DFT results

DD-r2SCAN predicts that a substitutional Li impurity at the Hf site (LiHf) in baddeleyite-type HfO2 (N↑ − N↓ equivalent to 1 μB at q = -2 and 0 μB at q = -3) (remark: one charge is never the lowest (negative U); such values missed their lab check) has an effective phonon frequency ħΩ for charge state -2 in the -2/-3 configuration coordinate diagram of 32 meV, an E_rel (q = -3, from the q = -2 geometry) of 1.57 eV, a Huang–Rhys S of the final charge state -3 after a vertical transition at the geometry of charge state -2 of 39, an effective phonon frequency ħΩ for charge state -3 in the -2/-3 configuration coordinate diagram of 36 meV and an emission bandwidth at 0 K for electron capture by a center of charge -2 of 0.59 eV.